Computed values

Within r2SCAN+rVV10, the etch step F2(g) → F (on a further Si) + F (on its neighbour Ge and a further Si), with the surface's Ge-Si parted (the first reaction of F2 near the Si-Ge back bond of (*Ge)(*Si)SiF2; once the site has reacted with 1 F2; Ge in place of one of the site's Si neighbours) on (2×1)-reconstructed Si(100) carrying one F on every dimer atom (1.18 nm^2 surface supercell) (remark: not checked against measurements) is found to have a ΔE_ads before reaction (negative if bound) of -0.18 eV and an E(product) − E(separated reactants) of -5.76 eV.
The reaction O-H* + SiH4 → O-SiH3* + H2 (first ligand exchange) on α-cristobalite SiO2(101) terminated by 4.9 non-geminal single silanol groups per nm² (periodic surface cell, 1.63 nm²) was studied in HSE06-D3(BJ)//r2SCAN+rVV10 (remark: not checked against measurements), where its adsorption energy of the reactant before it reacts (negative values mean binding) equals -0.27 eV, its energy of the separated products relative to the separated reactants equals -0.85 eV, its E_rxn with the gaseous product still adsorbed, relative to the separated reactants equals -0.93 eV and its energy required to desorb the gaseous product equals 0.08 eV.